DFT results

rev-vdW-DF2 on r2SCAN+rVV10 geometries predicts that the reaction Ca-O + HF → Ca-F + H-O of one molecule with one Ca-O bond in non-crystalline CaMgSi$_{2}$O$_{6}$ (one 2.31 Å bond, chosen for its low-lying saddle point, between the attacked Ca (bonded to 6 O) and the leaving O (bonded to 1 Si and 2 Ca, at 108° and 132° to the bond)) (remark: the same calculation in r2SCAN+rVV10 missed its lab check on reaction energies; a learned potential made the glass; other bonds change too; the search is unsure in glasses with a metal; the molecule falls apart with no barrier; the attacked bond doesn't fully break) has an E(product) − E(empty glass) − E(free molecule) of -1.44 eV.
rev-vdW-DF2 predicts that atomic H adsorbed on Ru(0001) precovered with 2.5 (MeCp) per nm² (1.59 nm² cell) (remark: this method missed its lab check on clean surfaces) has a ΔE$_{form}$, H$_{2}$(g) reference of -0.60 eV.
HSE06 on r2SCAN geometries predicts that a Ga atom (bonded to 4 O; 3.80 Å from the defect) at an O vacancy holding two H (charge 0; as two H on metals; the missing O was bonded to 4 In; nearest metals In at 2.1 Å, In at 2.2 Å, In at 2.4 Å, In at 2.6 Å and In at 3.8 Å) in a-In–Ga–Zn–O with cation ratio In:Ga:Zn = 3:1:1 (remark: such values missed their lab check; a learned potential made the glass; the structure isn't a minimum in HSE06) has a ⁷¹Ga quadrupolar coupling constant C_Q of 25.3 MHz.
r2SCAN+rVV10 gives the reaction Ga(CH3)3(g) → Ga(CH3)2* + CH3* (dissociative adsorption; Ga(CH3)2 goes to the N atom and CH3 to the B atom) at two bonded surface atoms (bare B and bare N) on clean GaN(10-10) (1.32 nm² cell) a TS distance between the Ga and N atoms that become bonded of 2.02 Å, a TS distance between the C and B atoms that become bonded of 2.14 Å, a TS bond length of the Ga–C bond that is cleaved of 2.12 Å and a lower bound on the imaginary frequency of the transition state of 295 cm⁻¹.